| compound | symmetry | case | method | remark | result |
|---|---|---|---|---|---|
| monoclinic Ba2(O2)F2 | C2/m, No. 12 | - | HSE06 | - | computed energy band gap 5.0 eV |
| trigonal KSnGeH | P3m1, No. 156 | - | HSE06 | - | magnetization M 0.0 μ_B/atom |
| tetragonal Lu2TeO6 | P42/mnm, No. 136 | - | HSE06 | - | volume per atom 13 A^3/atom |
| Cs2HgO2 | I4/mmm | - | r2SCAN | - | orientation-averaged dn/dp 23.10 10⁻³ per GPa; largest stress-optical coefficient 27.22 per TPa; largest longitudinal-mode acousto-optic figure of merit 31.9 10⁻¹⁵ s³/kg |
| tetragonal Cu5AuTa2Se8 | P-42m, No. 111 | - | r2SCAN, of the electrons alone, at long wavelengths | - | birefringence magnitude 0.026; refractive index n 2.640 |
| zinc blende ZnTe | - | - | DD-RSH-CAM with spin-orbit coupling | - | computed bandgap difference (lowest direct − fundamental, DD-RSH-CAM) 0.00 eV |
| tetragonal BaPtGe3 | I4mm, No. 107 | - | phonons alone in r2SCAN, at 300 K | - | electron MFP at 300 K from r²SCAN 9.2 nm |
| Li3LuF6 | R3 | gap: HSE06, wavelength: 589, thickness: 500 | r2SCAN+rVV10 with independent particles and HSE06's gap, where absorption reaches 1 per μm | - | photon energy at α = 1 × 10⁴ cm⁻¹ 9.91 eV |
| CsBF4 | F-43m | - | LDA | without LO-TO splitting | highest phonon wavenumber at q = 0 (without LO–TO splitting) 1066 cm-1 |
| Cs3Rb2ThP3 | C2/m | - | HSE06 | - | computed Eg (direct) 1.69 eV |
| Rb2Sn2O3 | R-3m | - | r2SCAN | - | total (electronic + ionic) dielectric constant 9 |
| YAg3(CN)6 | R-3m | - | r2SCAN | without LO-TO splitting | highest phonon wavenumber at q = 0 (without LO–TO splitting) 2223 cm-1 |